Computed values

hydroxylated monoclinic HfO2(-111), with 2.3 terminal OH and 2.3 bridging OH per nm², C atom (bonded to H, 2 C and Hf; one of 10 alike) of intact adsorbed HfCp2Me2, coverage 0.76 per nm² by PBEsol ΔSCF on r2SCAN+rVV10 geometries (remark: not checked against measurements) => core-level C 1s binding-energy shift (relative to C bonded to H, 2 C and Hf in gaseous HfCp2Me2) -0.16 eV
amorphous SiO2 with 4.1 OH per nm², C atom (in a molecule with no bond to the surface; bonded to 3 H and C; one of 3 alike) of intact adsorbed tBuNH2, coverage 0.69 per nm² by HSE06 ΔSCF on r2SCAN+rVV10 geometries (remark: not checked against measurements; one small patch, and a learned potential made the glass; the surface is metastable, as it has a lower form; at best metastable, as a reacted form is lower) => core-level C 1s binding-energy shift (relative to C bonded to 3 H and C in gaseous tBuNH2) -0.32 eV
α-Al2O3 (0001) (hydroxylated, bridging OH: 15.3 nm⁻²), C atom (in C5H5Ni; bonded to H, 2 C and Ni; one of 5 alike) of the adsorbed product of the step O-H* + NiCp2 → O-Ni(C5H5)* + CpH, surface coverage 0.73 nm⁻² by PBEsol ΔSCF on r2SCAN+rVV10 geometries (remark: not checked against measurements; the product may have lower forms) => shift in C 1s core ionisation energy relative to carbon attached to 4 H in CH4 gas -2.22 eV
β-Si3N4(0001) carrying 6.0 F nm⁻² and 6.0 NH nm⁻², C atom (in C11H13Hf; bonded to 3 H and Hf) of reacted HfCp2Me2 (split into C11H13FHf (with F from the slab, with no bond to the surface) and CH3 (on Si)), surface coverage 0.67 nm⁻² by PBEsol ΔSCF on r2SCAN+rVV10 geometries (remark: not checked against measurements; other products may be lower) => core-level C 1s binding-energy shift (relative to C bonded to 3 H and Hf in gaseous HfCp2Me2) -0.08 eV
bare monoclinic ZrO2(-111), C atom (in C3H5O2; bonded to 2 H and 2 C) of reacted EtCOOH (split into C3H5O2 (on Zr) and H (on O)), coverage 0.75 per nm² by PBEsol ΔSCF on r2SCAN+rVV10 geometries (remark: not checked against measurements; other products may be lower) => core-level C 1s binding-energy shift (relative to C bonded to 2 H and 2 C in gaseous EtCOOH) -1.11 eV
bare Ru(0001), C atom (bonded to 2 H and 2 C; one of 2 alike) of intact adsorbed BuPO3H2, coverage 0.63 per nm² by r2SCAN ΔSCF on r2SCAN+rVV10 geometries (remark: not checked against measurements) => core-level C 1s binding-energy shift (relative to C bonded to 2 H and 2 C in gaseous BuPO3H2, a mean over 2 such atoms, after adding the adsorbate-free surface's work function) -1.19 eV, initial-state part of the C 1s shift (relative to C bonded to 2 H and 2 C in gaseous BuPO3H2, a mean over 2 such atoms, after adding the adsorbate-free surface's work function) 0.93 eV, final-state (screening) part of the C 1s shift (relative to C bonded to 2 H and 2 C in gaseous BuPO3H2, a mean over 2 such atoms, after adding the adsorbate-free surface's work function) -2.12 eV
adsorbate-free Cu (111) facet, C atom (bonded to 3 H and C; one of 6 alike) of intact adsorbed W(NtBu)2(NMe2)2, surface coverage 0.67 nm⁻² by RPBE ΔSCF on r2SCAN+rVV10 geometries (remark: not checked against measurements; the hole is probably overscreened in this small cell; a charge-transfer final state, so the main line may lie higher) => core-level C 1s binding-energy shift (relative to C bonded to 3 H and C in gaseous W(NtBu)2(NMe2)2, after adding the adsorbate-free surface's work function) 0.06 eV
bare Mo(110), C atom (bonded to H and 2 C, and to Mo of the surface; C-C 1.43 to 1.46 Å, C-surface Mo 2.21 Å; one of 2 alike) of intact adsorbed benzaldehyde, coverage 0.89 per nm² by RPBE ΔSCF on r2SCAN+rVV10 geometries (remark: not checked against measurements) => core-level C 1s binding-energy shift (relative to C bonded to H and 2 C in gaseous benzaldehyde, C-C 1.38 to 1.39 Å, after adding the adsorbate-free surface's work function) -2.18 eV